DFT results

DD-r2SCAN predicts that the vacancy–Sr complex (V(O)–Sr(Hf)) in monoclinic HfO2 (lowest-energy configuration for each charge state) (remark: not checked against measurements) has a relaxation volume in charge state 0 of 8.2 Å^3, a rate of change of formation energy with (001) in-plane biaxial tensile strain at charge 0 of -162 meV/% and a ∂E_form/∂ε for [100] uniaxial loading with free lateral relaxation, tensile strain positive, charge 0 of -39 meV/%.

r2SCAN predicts that the N–As complex (N(C)–As(Si)) in 4H-SiC (lowest-energy configuration for each charge state) (remark: not checked against measurements) has a relaxation volume for q = +1, E_F at the VBM of 3.3 Å^3, a V_rel (q = +1, E_F = CBM) of 3.6 Å^3, a rate of change of the formation energy with equibiaxial tensile strain in (001), charge +1, Fermi level at the top of the valence band of -161 meV/%, a rate of change of the formation energy with uniaxial-stress tensile strain along [100], q = +1, Fermi energy at the valence band edge, lowest value over orientations of -99 meV/% and a formation energy change per unit tensile strain under [100] uniaxial stress, highest value over orientations, q = +1, E_F at the valence band maximum of 4 meV/%.

r2SCAN gives boron trapped by the silicon vacancy in hexagonal Ti5Si3 (P63/mcm) (B in 9-fold Ti coordination) (remark: rough, from a coarse k-mesh) a defect relaxation volume of -7.2 Å^3.

DD-r2SCAN gives the N–Mg complex (N(C)–Mg(C)) in cubic diamond (C) (lowest-energy configuration for each charge state) a relaxation volume for q = -1, E_F at the VBM of 10.1 Å^3, a V_rel (q = -1, E_F = CBM) of 9.2 Å^3, a rate of change of the formation energy with equibiaxial tensile strain in (001), charge -1, Fermi level at the top of the valence band of -527 meV/%, a rate of change of the formation energy with uniaxial-stress tensile strain along [110], q = -1, Fermi energy at the valence band edge, lowest value over orientations of -264 meV/% and a formation energy change per unit tensile strain under [110] uniaxial stress, highest value over orientations, q = -1, E_F at the valence band maximum of -258 meV/%.

HSE06 gives C on Al's site next to Zn on Al's site in α-Al2O3 (R-3c) (in its lowest form at each charge) (remark: not checked against measurements) a relaxation volume for q = +1, E_F at the VBM of 7.6 Å^3 and a V_rel (q = +1, E_F = CBM) of 15.8 Å^3.

HSEsol gives the Al–Al complex (Al(Si)–Al(Si)) in sinoite (Si2N2O) (lowest-energy configuration for each charge state) (remark: not checked against measurements) a relaxation volume for q = -1, E_F at the VBM of 14.7 Å^3 and a V_rel (q = -1, E_F = CBM) of 5.3 Å^3.

HSE06 predicts that a Be substitutional in Ge (lowest-energy configuration for each charge state) has a relaxation volume for q = -2, E_F at the VBM of -9.8 Å^3, a V_rel (q = -2, E_F = CBM) of -26.1 Å^3, a rate of change of the formation energy with equibiaxial tensile strain in (001), charge -2, Fermi level at the top of the valence band of 58 meV/% and a formation energy strain slope, uniaxial tension ∥ [110], q = -2, E_F − E_VBM = 0 of 28 meV/%.

DD-r2SCAN predicts that the F–Sr complex (F(i)–Sr(Zr)) in baddeleyite (ZrO2) (lowest-energy configuration for each charge state) (remark: not checked against measurements) has a relaxation volume for q = -3, E_F at the VBM of 19.1 Å^3, a V_rel (q = -3, E_F = CBM) of 18.1 Å^3, a rate of change of the formation energy with equibiaxial tensile strain in (001), charge -3, Fermi level at the top of the valence band of -262 meV/% and a formation energy strain slope, uniaxial tension ∥ [100], q = -3, E_F − E_VBM = 0 of -168 meV/%.

r2SCAN gives In in an interstitial position in C-type Sc2O3 (lowest-energy state along the hop path) (remark: a rival form or path lies close; not checked against measurements) a relaxation volume for q = +1, E_F at the VBM of 18.0 Å^3 and a V_rel (q = +1, E_F = CBM) of 19.4 Å^3.

HSE06 gives Ca on Y's site next to Ge on Y's site in cubic Y2O3 (Ia-3) (in its lowest form at each charge) (remark: not checked against measurements) a relaxation volume for q = +1, E_F at the VBM of -5.6 Å^3 and a V_rel (q = +1, E_F = CBM) of -1.0 Å^3.

r2SCAN predicts that C on Si's site next to Ti on Si's site in β-Si3N4 (P63/m) (in its lowest form at each charge) (remark: not checked against measurements) has a relaxation volume for q = -1, E_F at the VBM of 2.7 Å^3 and a V_rel (q = -1, E_F = CBM) of 0.4 Å^3.

HSE06 predicts that the Hf–Ge complex (Hf(La)–Ge(La)) in hexagonal La2O3 (lowest-energy configuration for each charge state) (remark: not checked against measurements) has a relaxation volume for q = +2, E_F at the VBM of -4.5 Å^3, a V_rel (q = +2, E_F = CBM) of -2.9 Å^3, a rate of change of the formation energy with equibiaxial tensile strain in (001), charge +2, Fermi level at the top of the valence band of 364 meV/%, a rate of change of the formation energy with uniaxial-stress tensile strain along [100], q = +2, Fermi energy at the valence band edge, lowest value over orientations of 60 meV/% and a formation energy change per unit tensile strain under [100] uniaxial stress, highest value over orientations, q = +2, E_F at the valence band maximum of 65 meV/%.

r2SCAN predicts that the Y–Y complex (Y(Ge)–Y(Ge)) in alpha-quartz GeO2 (P3121) (lowest-energy configuration for each charge state) (remark: depends on the cell's size; not checked against measurements) has a relaxation volume in charge state 0 of 20.8 Å^3, a rate of change of formation energy with (001) in-plane biaxial tensile strain at charge 0 of -68 meV/%, a lowest slope of formation energy vs. tensile strain among defect orientations, uniaxial stress along [100], charge 0 of -78 meV/% and a dE_f/dε for uniaxial stress ∥ [100] (ε > 0 in tension, q = 0, max. over orientations) of 37 meV/%.